Calculated properties

crystal; symmetry; system; functional; result; measured
Ge4Se9; Pca21, orthorhombic; -; r2SCAN+rVV10; "density 4.38 g/cm³; energy above competing phases 6 meV/atom; cohesive energy 3.39 eV/atom"; -
Y3Te2Se; C2/m, monoclinic; -; PBEsol; "density 6.30 g/cm³; energy above competing phases 48 meV/atom; states at Fermi level 0.40 per eV per atom"; -
Ti2CBi; P63/mmc, hexagonal; -; r2SCAN; "density 8.27 g/cm³; energy above competing phases 61 meV/atom; cohesive energy 5.43 eV/atom; states at Fermi level 0.75 per eV per atom"; -
Ta3V3C; Fd-3m, cubic; -; r2SCAN; "density 11.79 g/cm³; energy above competing phases 21 meV/atom; cohesive energy 6.85 eV/atom; states at Fermi level 0.85 per eV per atom"; -
Ti5AlPb2; I4/mcm, tetragonal; -; r2SCAN; "density 7.57 g/cm³; energy above competing phases -21 meV/atom; cohesive energy 4.32 eV/atom; states at Fermi level 0.80 per eV per atom"; -
Ca2IrSi; R3m, rhombohedral; -; r2SCAN; "density 4.49 g/cm³; energy above competing phases 45 meV/atom; cohesive energy 4.67 eV/atom; states at Fermi level 0.75 per eV per atom"; -
HfV2O6; P42/mnm, tetragonal; -; r2SCAN+U; "density 6.49 g/cm³; energy above competing phases 51 meV/atom"; -
Bi2In2Te5; P-3m1; -; vdW-DF-cx; "density 7.44 g/cm³; energy above competing phases 50 meV/atom; states at Fermi level 0.46 per eV per atom"; -
LaPdIn; P-62m, hexagonal; -; r2SCAN; "density 8.23 g/cm³; energy above competing phases -45 meV/atom; cohesive energy 4.36 eV/atom; states at Fermi level 0.91 per eV per atom"; -
Mn2Sn; C2/m, monoclinic; -; r2SCAN; "density 7.17 g/cm³; energy above competing phases 72 meV/atom; cohesive energy 3.23 eV/atom; states at Fermi level 0.51 per eV per atom"; -
CsMn4Cl9; I41/a, tetragonal; -; r2SCAN+U+rVV10; "density 3.23 g/cm³; energy above competing phases -1 meV/atom"; density = 3.22 g/cm³ (X-ray density)
CdZn3Se4; P-43m, cubic; -; r2SCAN+rVV10; "density 5.44 g/cm³; energy above competing phases 14 meV/atom; cohesive energy 2.94 eV/atom"; -
Ge2ON2; Cmc21, orthorhombic; -; r2SCAN; "density 4.55 g/cm³; energy above competing phases 4 meV/atom; cohesive energy 4.69 eV/atom"; -
Gd2O2Te; I4/mmm, tetragonal; -; r2SCAN; "density 7.95 g/cm³; energy above competing phases -146 meV/atom; cohesive energy 6.39 eV/atom"; -
Au2ZrGa; Fm-3m, cubic; -; r2SCAN; "density 12.71 g/cm³; energy above competing phases 89 meV/atom; states at Fermi level 0.30 per eV per atom"; -
luzonite Ga3AlAs4; P-43m; -; r2SCAN; "density 4.88 g/cm³; energy above competing phases 3 meV/atom; cohesive energy 3.43 eV/atom"; -
In6ReO12; R-3, rhombohedral; -; r2SCAN; "density 7.57 g/cm³; energy above competing phases 42 meV/atom; cohesive energy 4.71 eV/atom"; -
SrV2O6; Pnma, orthorhombic; -; r2SCAN; "density 4.22 g/cm³; energy above competing phases -3 meV/atom; cohesive energy 5.95 eV/atom"; -
La32Co2Ni22Rh8C; Fmm2; no spin; r2SCAN; "density 7.53 g/cm³; cohesive energy 4.81 eV/atom; states at Fermi level 0.674 per eV per atom"; -
In3GaN4; P63mc, hexagonal; -; r2SCAN; "density 6.76 g/cm³; energy above competing phases 22 meV/atom; cohesive energy 3.87 eV/atom"; -
Sr3Pt2Cu; Pnma, orthorhombic; -; r2SCAN; "density 7.39 g/cm³; energy above competing phases 16 meV/atom; cohesive energy 4.10 eV/atom; states at Fermi level 0.44 per eV per atom"; -
TiV; P21/m; -; r2SCAN+rVV10; "density 5.22 g/cm³; energy above competing phases 50 meV/atom; cohesive energy 4.88 eV/atom; states at Fermi level 1.08 per eV per atom"; -
K3NaH4; Pm-3m, cubic; -; r2SCAN; "density 1.45 g/cm³; energy above competing phases 39 meV/atom; cohesive energy 1.87 eV/atom"; -
SrP3; C2/m, monoclinic; -; r2SCAN+rVV10; "density 3.39 g/cm³; energy above competing phases -44 meV/atom; cohesive energy 3.94 eV/atom"; -